Formula & Case & Method & Remark & 0 K thermochemical threshold energy [eV] \\
\hline
the gas-phase ion-pair formation e⁻ + HNC → NH⁻ + C⁺ + e⁻ & parent molecule: hydrogen isocyanide & r²SCAN-D4//ωB97X-D3(BJ) & not checked against measurements & 20.21 \\